DFT results

* CaSnS3 (No. 62): GGA-PBEsol atomic volume 21.9 A^3/atom
* antiperovskite Ni3InN: GGA-PBEsol atomic volume 11.1 A^3/atom
* CuAgZnSiTe4 (No. 82): r2SCAN meta-GGA atomic volume 28.2 A^3/atom
* Cs2RbTlCl4 (No. 139), under uniaxial strain of +2% in the [001] direction: PET-OMAD-S (machine-learned potential) atomic volume 37.8 A^3/atom
* TlSe-type InGaTe2 (No. 140), (110) biaxial strain, ε = -1%: GGA-PBEsol atomic volume 28.1 A^3/atom
* BeHgZnS3 (No. 44): PET-OMAD-S (machine-learned potential) atomic volume 19.1 A^3/atom
* Y2ZnIn (No. 123), under uniaxial strain of +2.4% in the [001] direction: HISS atomic volume 24.8 A^3/atom
* In2GaAsPSb (No. 8): HSE06 hybrid DFT atomic volume 27.5 A^3/atom
* CuGe2P3 (No. 44): DFT-LDA atomic volume 18.9 A^3/atom
* PtAg3 (No. 221): GGA-PBEsol atomic volume 16.1 A^3/atom
* Hf4RhAg (No. 123): PET-MAD-S 1.6 (machine-learned potential) atomic volume 19.6 A^3/atom
* CH5NO2 (No. 7), at a pressure of 3 GPa: HSE06+D3(BJ) atomic volume 7.6 A^3/atom
* Hf2GaN (No. 166): GGA-PBEsol atomic volume 15.1 A^3/atom
* TiAgAl2 (No. 225): r2SCAN+D3(BJ)-ATM atomic volume 15.9 A^3/atom
* TiSi2C3 (No. 156): DFT-LDA atomic volume 10.9 A^3/atom
* Hg4MgSeTe4 (No. 160): r2SCAN meta-GGA atomic volume 34.0 A^3/atom